First-principles data

LiGe4Se in P-3m1 | r2SCAN+rVV10 | mass per unit volume: 4.70 g cm⁻³ | ΔE vs. competing phases: 45 meV per atom | cohesive energy: 3.79 eV per atom
GaGd2Hf3N3 in C2/m | DFT (r2SCAN) | mass per unit volume: 11.09 g cm⁻³ | cohesive energy: 6.38 eV per atom | DOS at EF: 0.257 per eV per atom
KLa2AlTa2O10 in C2/c | DFT (r2SCAN) | mass per unit volume: 6.53 g cm⁻³ | cohesive energy: 6.87 eV per atom
Cu15InAl16Te16S16 in P1, no spin | B3LYP | mass per unit volume: 4.33 g cm⁻³
Zr12Si8SeS3 in Pmmn | DFT (r2SCAN) | mass per unit volume: 5.76 g cm⁻³ | ΔE vs. competing phases: 39 meV per atom | cohesive energy: 6.09 eV per atom | DOS at EF: 0.34 per eV per atom
HoInIr in P-62m | DFT (r2SCAN) | mass per unit volume: 12.50 g cm⁻³ | ΔE vs. competing phases: -15 meV per atom | DOS at EF: 0.59 per eV per atom
Au3MnSn4 in P3m1 | DFT (r2SCAN) | mass per unit volume: 10.03 g cm⁻³ | ΔE vs. competing phases: 47 meV per atom | cohesive energy: 3.43 eV per atom | DOS at EF: 0.36 per eV per atom
K2O5Th2 in C2/m | DFT (r2SCAN) | mass per unit volume: 5.51 g cm⁻³ | ΔE vs. competing phases: 168 meV per atom | cohesive energy: 6.19 eV per atom
HgK2S4Sn in I-42m | r2SCAN+rVV10 | mass per unit volume: 4.35 g cm⁻³ | ΔE vs. competing phases: -15 meV per atom | cohesive energy: 3.20 eV per atom
N32ScZr23 in Pm | DFT (r2SCAN) | mass per unit volume: 6.20 g cm⁻³ | ΔE vs. competing phases: 26 meV per atom | cohesive energy: 6.93 eV per atom | DOS at EF: 0.12 per eV per atom
TiO2 in P321 | DFT (r2SCAN) | mass per unit volume: 4.32 g cm⁻³ | ΔE vs. competing phases: 37 meV per atom | cohesive energy: 6.74 eV per atom [lab value: TiO2 (phase not stated): cohesive energy 456 kcal/mol (total bonding energy per mole of formula units); TiO2 (tetragonal): density 4.24 g/cm³ (X-ray)]
Al3Fe2N12Ta3Zn4 in Pc | DFT (r2SCAN) | mass per unit volume: 6.74 g cm⁻³ | ΔE vs. competing phases: 47 meV per atom | cohesive energy: 5.34 eV per atom
Cs6OTe in P21/m | r2SCAN+rVV10 | mass per unit volume: 3.62 g cm⁻³ | ΔE vs. competing phases: 47 meV per atom | cohesive energy: 2.17 eV per atom | DOS at EF: 0.36 per eV per atom
Co2O14Ta5 in P42/mnm | DFT (r2SCAN) | mass per unit volume: 8.59 g cm⁻³ | ΔE vs. competing phases: 41 meV per atom | cohesive energy: 6.96 eV per atom | DOS at EF: 0.34 per eV per atom
Al2CaTe4 in R-3m | optB88-vdW | mass per unit volume: 4.29 g cm⁻³ | ΔE vs. competing phases: 64 meV per atom
NiAs-type PbPt | DFT (r2SCAN) | mass per unit volume: 14.97 g cm⁻³ | ΔE vs. competing phases: -60 meV per atom | cohesive energy: 4.56 eV per atom | DOS at EF: 0.48 per eV per atom
Cu4O5W in I4 | r2SCAN+U+rVV10 | mass per unit volume: 6.67 g cm⁻³ | ΔE vs. competing phases: 65 meV per atom
Rh2Au2Hg2Cd3 in Cmmm | DFT (r2SCAN) | mass per unit volume: 13.41 g cm⁻³ | cohesive energy: 2.52 eV per atom | DOS at EF: 0.356 per eV per atom
C26Ca27PdSe9 in P3m1 | B3LYP | mass per unit volume: 2.93 g cm⁻³
K2Ni2C6O15 in R-3c | r2SCAN+U | mass per unit volume: 2.81 g cm⁻³ | ΔE vs. competing phases: 80 meV per atom
B2 FeRh in Pm-3m | DFT (r2SCAN) | mass per unit volume: 9.84 g cm⁻³ | ΔE vs. competing phases: -33 meV per atom | cohesive energy: 5.29 eV per atom | DOS at EF: 0.86 per eV per atom
BCLa2 in P21/m | DFT (r2SCAN) | mass per unit volume: 5.19 g cm⁻³ | ΔE vs. competing phases: 34 meV per atom | cohesive energy: 5.79 eV per atom | DOS at EF: 0.59 per eV per atom
Mn9Ag2Al5 in P4mm | DFT (r2SCAN) | mass per unit volume: 6.17 g cm⁻³ | ΔE vs. competing phases: 46 meV per atom | cohesive energy: 3.47 eV per atom | DOS at EF: 0.44 per eV per atom
C8GeSi7 in R3m | DFT (r2SCAN) | mass per unit volume: 3.56 g cm⁻³ | cohesive energy: 6.23 eV per atom
Cu2RbS3SeV in Ama2 | DFT (r2SCAN) | mass per unit volume: 3.83 g cm⁻³ | ΔE vs. competing phases: 5 meV per atom | cohesive energy: 4.01 eV per atom
Pd5Ag4Al in Cmmm | DFT (r2SCAN) | mass per unit volume: 10.49 g cm⁻³ | ΔE vs. competing phases: 24 meV per atom | cohesive energy: 3.83 eV per atom | DOS at EF: 0.43 per eV per atom
CsCu2Te4V in Ama2 | DFT (r2SCAN) | mass per unit volume: 5.29 g cm⁻³ | ΔE vs. competing phases: -17 meV per atom | cohesive energy: 3.34 eV per atom
As5Se4Ta18 in P4/nmm | r2SCAN+rVV10 | mass per unit volume: 13.39 g cm⁻³ | ΔE vs. competing phases: 41 meV per atom | cohesive energy: 7.02 eV per atom | DOS at EF: 0.34 per eV per atom
B9Cr2Mn7Si2 in Cmcm | DFT (r2SCAN) | mass per unit volume: 6.05 g cm⁻³ | ΔE vs. competing phases: 45 meV per atom | cohesive energy: 5.11 eV per atom | DOS at EF: 0.32 per eV per atom
L21 InNi2Ti | DFT (r2SCAN) | mass per unit volume: 8.33 g cm⁻³ | ΔE vs. competing phases: 24 meV per atom | cohesive energy: 4.45 eV per atom | DOS at EF: 0.87 per eV per atom
Pd2Ta in I4/mmm | DFT (LDA) | mass per unit volume: 14.37 g cm⁻³ | ΔE vs. competing phases: 33 meV per atom | DOS at EF: 0.49 per eV per atom
O7Ti2Zn3 in Cmc21 | DFT (r2SCAN) | mass per unit volume: 5.49 g cm⁻³ | ΔE vs. competing phases: 68 meV per atom | cohesive energy: 5.21 eV per atom